Co2NiTe6 [P-31m] / PBEsol+DMFT / largest lasting moment of a d shell in the paramagnet 0.068 μB / largest instantaneous moment of a d shell 1.320 μB / mass enhancement of the quasiparticles 1.137